First-principles data

- Ga2AlN3 (P3m1), neutral Al vacancy, 24-atom cell: PW91 total spin magnetic moment of the cell 3 Bohr magnetons, largest on-site spin moment 0.669 Bohr magnetons
- CdMgS2 (P3m1), neutral V_Mg center, 36-atom supercell: DFT-PBE (remark: doubtful: the moment doesn't fit the electron count, so bands are partly filled on this k-mesh) total spin magnetic moment of the cell 1.72 Bohr magnetons, largest on-site spin moment 0.193 Bohr magnetons
- NiO (R-3m), neutral V_Ni center, 28-atom supercell: LAK total spin magnetic moment of the cell 0.000 Bohr magnetons, largest on-site spin moment 1.616 Bohr magnetons
- Na3CaLuSe4 (P-43m), neutral Na_Lu center, 36-atom supercell: DFT-r2SCAN total spin magnetic moment of the cell 2 Bohr magnetons, largest on-site spin moment 0.198 Bohr magnetons
- Ge4S7Se (R3m), neutral V_Ge center (next to 6 S), 24-atom supercell: DFT-HSE06 (remark: doubtful) total spin magnetic moment of the cell 3.995 Bohr magnetons, largest on-site spin moment 0.393 Bohr magnetons
- monoclinic KO3Cl, Se_Cl center, 1 of 8 replaced: r2SCAN+D3(BJ)-ATM total spin magnetic moment of the cell 1 Bohr magnetons, largest on-site spin moment 0.198 Bohr magnetons
- hexagonal Na3Bi (P6_3/mmc), neutral V_Na center (11-fold site), 24-atom supercell: DFT-PBEsol (remark: doubtful) total spin magnetic moment of the cell 0.307 Bohr magnetons, largest on-site spin moment 0.020 Bohr magnetons
- YSc5In2N8 (R3m), C_N center (site 7 of 8), 1 of 24 replaced: DFT-PBE (remark: doubtful) total spin magnetic moment of the cell 0.341 Bohr magnetons, largest on-site spin moment 0.059 Bohr magnetons
- In2Ga2Se3Te (P3m1), Bi_Te center, 1 of 4 replaced: RPBE (remark: doubtful: the moment doesn't fit the electron count, so bands are partly filled on this k-mesh) total spin magnetic moment of the cell 0.667 Bohr magnetons, largest on-site spin moment 0.135 Bohr magnetons
- GaP, neutral V_Ga center, 32-atom supercell: LAK (remark: doubtful: the moment doesn't fit the electron count, so bands are partly filled on this k-mesh) total spin magnetic moment of the cell 1.913 Bohr magnetons, largest on-site spin moment 0.198 Bohr magnetons
- SiO2 (Pna2_1), neutral H_i center, 24-atom supercell: PBEsol+D3(BJ) total spin magnetic moment of the cell 1 Bohr magnetons, largest on-site spin moment 0.252 Bohr magnetons
- SnSi5C6 (P3m1), neutral Si vacancy (site 1 of 5), 36-atom cell: DFT-PBE (remark: doubtful: the moment doesn't fit the electron count, so bands are partly filled on this k-mesh) total spin magnetic moment of the cell 0.719 Bohr magnetons, largest on-site spin moment 0.196 Bohr magnetons